First-principles data

Ta3Ge5As (space group C2) was studied in DFT (r2SCAN), where its lattice constant a equals 4.988 Å, its lattice constant b equals 8.653 Å, its lattice constant c equals 6.727 Å, its density equals 11.22 g/cm³, its mean distance to the nearest neighbour equals 2.640 Å and its β of the conventional cell equals 90.54 °.